Calculated properties

At the r2SCAN+D3(BJ) level, the (10-10) surface of AlZr6As2 [P-62m, hexagonal] (film 12.7 angstroms in thickness) shows a work function Φ of 3.5 eV.
According to r2SCAN, the (010) surface of ZnAu4Ge [Fddd, orthorhombic] (film 6.7 angstroms in thickness) has a work function Φ of 4.8 eV.
According to HISS+SOC, the (110) surface of RuNbTa2 [Fm-3m, cubic] (film 6.8 angstroms in thickness) has a work function Φ of 4.7 eV.
According to N12, the (11-20) surface of Zn3Rh4Mg [R-3m, rhombohedral] (film 10.6 angstroms in thickness) has a work function Φ of 4.4 eV.
According to vdW-DF3-opt1, the (010) surface of AgW7 [Cmmm, orthorhombic] (film 6.6 angstroms in thickness) has a work function Φ of 5.0 eV.
According to r2SCAN+rVV10, the (101) surface of Hf5Fe4Pd [P4/mmm] (6.0 Å film) has a work function Φ of 4.0 eV.
At the HSE06 level, the (100) surface of Pt4Ru5 [I4/mmm, tetragonal] (film 8.1 angstroms in thickness) shows a work function Φ of 4.6 eV.
According to PBEsol, the (110) surface of GaZnIrTi [F-43m, cubic] (film 8.6 angstroms in thickness) has a work function Φ of 4.5 eV.
At the optB88-vdW level, the (100) surface of AgPd2Ti2 [P4/mbm, tetragonal] (film 7.4 angstroms in thickness) shows a work function Φ of 4.2 eV.
According to HSE06, the (11-20) surface of Nb2TaHfC4 [R3m, rhombohedral] (film 6.3 angstroms in thickness) has a work function Φ of 3.9 eV.
According to r2SCAN, the (100) surface of SnV5 [Cmmm, orthorhombic] (film 6.5 angstroms in thickness) has a work function Φ of 4.8 eV.
At the PBEsol level, the (100) surface of Pt7V [I4/mmm, tetragonal] (film 3.9 angstroms in thickness) shows a work function Φ of 5.7 eV.
According to HSE06, the (111) surface of Cd3Zr [Pm-3m, cubic] (film 15.0 angstroms in thickness) has a work function Φ of 3.8 eV.
According to r2SCAN+D3(BJ), the (100) surface of InZrSc [I4mm, tetragonal] (film 6.6 angstroms in thickness) has a work function Φ of 3.4 eV.
According to PBEsol, a slab model of the (001) surface of In2PdSr2 (around 11 Å in thickness, indices relative to the ordered structure's axes, outermost In exchanged for Ga) has a work function Φ of 2.8 eV.
At the AM05 level, a slab model of the (100) surface of Ga3In (~8 Å thick ({110} of the parent tetragonal lattice), outermost Ga replaced by Zn) shows a work function Φ of 4.0 eV.
At the rMS-RPBEl level, the (110) surface of InPtY2 [P4/mmm, tetragonal] (film 5.0 angstroms in thickness) shows a work function Φ of 3.1 eV.
According to r2SCAN, the (100) surface of GaRuMg [Amm2, orthorhombic] (film 6.3 angstroms in thickness) has a work function Φ of 4.3 eV.
According to PBEsol, the (100) surface of Co2Fe8Si [C2/m, monoclinic] (film 20.6 angstroms in thickness) has a work function Φ of 4.5 eV.
At the r2SCAN level, the (010) surface of Au2CoLa5 [Pbam, orthorhombic] (film 6.2 angstroms in thickness) shows a work function Φ of 3.0 eV.
According to HSE06, the (11-20) surface of Y2Mg6Ca [P6/mmm, hexagonal] (film 13.5 angstroms in thickness) has a work function Φ of 3.7 eV.
According to mBEEF, a 2D form of NiTe (nickel(II) telluride) [R3m, rhombohedral] (2 monolayers) has a work function Φ of 5.0 eV.
According to HSE06, the (11-20) surface of Sc4Ag2CuAl [R-3m] (7.1 Å film) has a work function Φ of 3.7 eV.
At the r2SCAN level, the (101) surface of rutile-type iridium oxide (film 5.2 angstroms in thickness) shows a work function Φ of 5.4 eV.
According to PBEsol, the (10-10) surface of Sn3Sb2Se6 [P-31m, trigonal] (film 12.1 angstroms in thickness) (remark: doubtful: the cell's symmetry or starting geometry may have kept it from a lower structure) has a work function Φ of 4.6 eV.
According to r2SCAN+D3(BJ)-ATM, the (100) surface of Cu8Si [I4/mmm, tetragonal] (film 15.0 angstroms in thickness) has a work function Φ of 4.3 eV.
At the HSE06 level, the (10-10) surface of CuAuRh2Sc4 [R-3m, rhombohedral] (film 4.0 angstroms in thickness) shows a work function Φ of 3.1 eV.
At the HISS+SOC level, a slab model of the (001) surface of AgIrMoW (around 10 Å in thickness, indices relative to the ordered structure's axes, outermost Mo exchanged for Nb) shows a work function Φ of 3.3 eV.
At the r2SCAN+rVV10 level, the (11-20) surface of In6Cu3Co [P3m1, trigonal] (film 8.9 angstroms in thickness) shows a work function Φ of 4.4 eV.
At the rMS-RPBEl level, the (001) surface of Rh3Ti2 [I4/mmm, tetragonal] (film 7.5 angstroms in thickness) shows a work function Φ of 4.2 eV.
At the BLYP level, the (110) surface of YPt2Ge [Pnma] (7.6 Å film) shows a work function Φ of 3.7 eV.
According to HISS, the (010) surface of Al3Cu2NiHfSc2 [Amm2, orthorhombic] (film 17.9 angstroms in thickness) has a work function Φ of 3.7 eV.